- Ru (0001), bare, reaction [C4H7O]* + HfCp2Me2 → Me* + [C4H7O]Hf(C5H5)2Me* (HfCp2Me2 = bis(cyclopentadienyl)dimethylhafnium) at a full inhibitor layer of butanal (bound by butanal → C4H7O* + ½ H2; 3.8 per nm²), 1.57 nm² surface unit cell: optB88-vdW//r2SCAN+rVV10 (remark: not checked against measurements) apparent barrier (transition state vs. separated reactants) 0.10 eV, E<sub>a</sub> from the adsorbed state 0.96 eV, ΔE<sub>rxn</sub> (separated reactants → adsorbed products) -0.98 eV
- bare TiN(100), reaction Mo(cht)(CO)3 → Mo(cht)(CO)2* + CO* (Mo(cht)(CO)3 = tricarbonyl(cycloheptatriene)molybdenum) at a full inhibitor layer of 3-hexyne (bound by hexyne → C6H9* + ½ H2; 2.8 per nm²), 1.78 nm² cell: rev-vdW-DF2//r2SCAN+rVV10 (remark: not checked against measurements; from a constrained structure, not a true saddle) apparent barrier (transition state vs. separated reactants) 1.62 eV, E<sub>a</sub> from the adsorbed state 2.08 eV, increase in TS energy caused by the inhibitor, relative to the uninhibited surface, each at its best site 2.21 eV
- OH-terminated amorphous HfO<sub>2</sub> (6.7 OH nm⁻²), reaction Hf(NMe2)4 → HfC8H24N4(H)* (in which the surface's O-H bond parts, with what it took from the surface in brackets; Hf(NMe2)4 = tetrakis(dimethylamido)hafnium) at a full inhibitor layer of octylphosphonic acid (bound by OctPO3H2 + OH* → PC8H17O3* + H* + H2O; 5.0 per nm²), 1.19 nm² surface unit cell: optB88-vdW//r2SCAN+rVV10 (remark: not checked against measurements; from a constrained structure, not a true saddle; one patch of a glass that a learned potential made; the reference layer relaxed to a lower form) apparent barrier (transition state vs. separated reactants) 9.82 eV, E<sub>a</sub> from the adsorbed state 10.65 eV
- W (110), bare, reaction Hf(MeCp)2Me2 → Hf(MeCp)Me2* + MeCp* (Hf(MeCp)2Me2 = dimethylbis(methylcyclopentadienyl)hafnium) at a full inhibitor layer of bis(dimethylamino)dimethylsilane (bound by SiMe2(NMe2)2 → SiC4H12N* + C2H6N*; 1.3 per nm²), 1.48 nm² surface unit cell: optB88-vdW//r2SCAN+rVV10 (remark: not checked against measurements; from a constrained structure, not a true saddle; the inhibitors move aside, over an unknown barrier) apparent barrier (transition state vs. separated reactants) 4.42 eV, E<sub>a</sub> from the adsorbed state 5.25 eV
- bare Cu(111), reaction Ru(chd)(CO)3 → Ru(chd)(CO)2* + CO* (Ru(chd)(CO)3 = tricarbonyl(1,3-cyclohexadiene)ruthenium) at a full inhibitor layer of pyridine (bound by pyridine → C5H4N* + ½ H2; 4.7 per nm²), less one molecule per cell,, 1.48 nm² cell: optB88-vdW//r2SCAN+rVV10 (remark: not checked against measurements; an unconfirmed saddle; the inhibitors move aside, over an unknown barrier) apparent barrier (transition state vs. separated reactants) 1.11 eV, E<sub>a</sub> from the adsorbed state 1.96 eV, increase in TS energy caused by the inhibitor, relative to the uninhibited surface, each at its best site 1.59 eV
- methylated amorphous SiO<sub>2</sub> as a model for SiOCH, with 2.8 Si–CH<sub>3</sub> nm⁻² and 1.4 OH nm⁻², reaction [C2H3O2]* + Ru(acac)2(CO)2 → [C2H3O2]Ru(acac)2(CO)* + CO (Ru(acac)2(CO)2 = bis(acetylacetonato)dicarbonylruthenium) at a full inhibitor layer of acetic acid (bound by AcOH + OH* → C2H3O2* + H2O; 0.7 per nm²), 1.45 nm² surface unit cell: ωB97M-V//r2SCAN+rVV10 (remark: not checked against measurements; one patch of a glass that a learned potential made; the slab may have a lower form) apparent barrier (transition state vs. separated reactants) 1.45 eV, ΔE<sub>rxn</sub> (separated reactants → adsorbed products) 0.29 eV, reaction energy from the separated reactants to the separated products 0.50 eV